First-principles data

We ran r²SCAN+rVV10 on SrTa2N4 [P2/c] and found that its density-of-states mass of the electrons is 1.30 mₑ, its electron mass in the lightest direction is 0.53 mₑ, its electron mass in the heaviest direction is 1.23 mₑ, its electrons' distance to the next band at their edge is 0.15 eV, its density-of-states mass of the holes is 0.97 mₑ and its hole mass in the lightest direction is 0.23 mₑ.
When hexagonal AlB$_{2}$ (aluminum boride) [P6/mmm] is calculated with r2SCAN, the phonon-limited resistivity at 300 K along the best direction in r2SCAN is 3.55 μΩ cm, the ratio of the highest to the lowest resistivity by direction in r2SCAN is 1.19, the phonon-limited resistivity at 77 K by Ziman's formula in r2SCAN is 0.12 μΩ cm, the rise of the phonon-limited resistivity with temperature at 300 K is 0.55 % per K, the Drude lifetime of the electrons at 300 K in r2SCAN is 14.6 fs and the plasma energy in r2SCAN is 9.19 eV.
When triclinic K$_{3}$Sb$_{4}$O$_{13}$B [P$\bar{1}$] is calculated with r2SCAN, the calculated Kane energy of the transition across the least direct gap is 0.03 eV.
When orthorhombic CaHfS$_{3}$ (calcium hafnium sulfide) [Pnma] is calculated with r²SCAN with independent particles and HSE06's gap, where absorption reaches 1 per μm, the photon energy at which absorption reaches 1 per μm is 2.49 eV.
When rhombohedral LiAlSnF$_{6}$ (lithium aluminum tin fluoride) [R3m] is calculated with r2SCAN, the volume is 12.8 Å³ per atom.
We ran r2SCAN on orthorhombic TaHf$_{2}$O$_{2}$N$_{3}$ [Cmcm] and found that its magnetic moment is 0.00 μB per atom.
We ran HSE06+D3 on Mg2P2Se6 [R-3] and found that its calculated band gap is 3.00 eV.
We ran r2SCAN on hexagonal intermetallic ScAgBe$_{4}$ [P$\bar{6}$m2] and found that its formation energy is -0.06 eV per atom.
When LiAlSe2 (lithium aluminum selenide) [Pna21] is calculated with r2SCAN, the electronic permittivity by r2SCAN is 4.55.
When Cs2HgS2 [I4/mmm] is calculated with r²SCAN+rVV10, the calculated band gap is 2.40 eV.
When orthorhombic LaNi$_{5}$P$_{3}$ (lanthanum nickel phosphide) [Cmcm] is calculated with r2SCAN, the density is 7.25 g/cm³, the energy above competing phases is -77 meV/atom, the cohesive energy is 5.01 eV/atom and the states at Fermi level is 0.64 per eV per atom.
When PtBeSi [Pnma] is calculated with r2SCAN, the volume is 13.0 Å³ per atom.
We ran r2SCAN on triclinic ThGeP$_{2}$N$_{6}$ [P1] and found that its density is 6.50 g/cm³, its energy above competing phases is 139 meV/atom and its cohesive energy is 5.30 eV/atom.
When CaPd2As2 [I4/mmm] is calculated with r2SCAN, the highest vibration at Γ, without the longitudinal shift is 242 cm⁻¹, the lowest optical vibration is 41 cm⁻¹ and the frequency of Ca in step with its own copies is 137 cm⁻¹.
When hexagonal LiNi$_{6}$Si$_{4}$ (lithium nickel silicide) [P$\bar{6}$m2] is calculated with r2SCAN, the phonon-limited resistivity at 300 K along the best direction in r2SCAN is 19.92 μΩ cm, the ratio of the highest to the lowest resistivity by direction in r2SCAN is 1.56, the phonon-limited resistivity at 77 K by Ziman's formula is 3.36 μΩ cm, the rise of the phonon-limited resistivity with temperature at 300 K in r2SCAN is 0.383 % per K, the Drude lifetime of the electrons at 300 K in r2SCAN is 16.9 fs and the plasma energy in r2SCAN is 3.32 eV.
We ran r2SCAN on tetragonal intermetallic Li$_{4}$ZnAl$_{3}$ [P$\bar{4}$m2] and found that its spin polarisation of the current, negative for the minority spin is 0.0 %.
We ran r²SCAN+rVV10 on monoclinic TiB$_{2}$O$_{5}$ [C2] and found that its formation energy is -2.73 eV per atom.
When tetragonal ScZnH (scandium zinc hydride) [P4/mmm] is calculated with r2SCAN, the formation energy is -0.32 eV per atom.
We ran r2SCAN on trigonal Ba$_{2}$MgMoN$_{4}$ (barium magnesium molybdenum nitride) [P3$_{1}$21] and found that its formation energy is -1.06 eV per atom.
We ran time-dependent LDA on EuPaS4 [I41/amd] and found that its main peak of electron energy loss by TDDFT is 19.1 eV.
When hexagonal Ti$_{2}$AsN [P6$_{3}$/mmc] is calculated with PBEsol, the phonon-limited resistivity at 300 K along the best direction is 23.29 μΩ cm, the ratio of the highest to the lowest resistivity by direction is 1.05, the phonon-limited resistivity at 77 K by Ziman's formula is 1.52 μΩ cm, the rise of the phonon-limited resistivity with temperature at 300 K is 0.449 % per K, the Drude lifetime of the electrons at 300 K is 19.0 fs and the plasma energy in PBEsol is 3.27 eV.
We ran r2SCAN on orthorhombic NiSiS [Pca2$_{1}$] and found that its formation energy is -0.47 eV per atom.
When hexagonal KNbO$_{2}$ (potassium niobium oxide) [P$\bar{6}$m2] is calculated with rev-vdW-DF2, the magnetic moment is 0.00 μB per atom.
We ran a calculation of effective masses (r²SCAN on HSE06's structure, without spin-orbit coupling) on orthorhombic AlSbO$_{4}$ [Pnc2] and found that its hole mass in the lightest direction is 1.51 mₑ, its hole mass in the heaviest direction is 7.37 mₑ, its holes' distance to the next band at their edge is 0.39 eV, its electrons' least distance to the next band, among the states near their edge is 3.23 eV and its holes' least distance to the next band, among the states near their edge is 0.10 eV.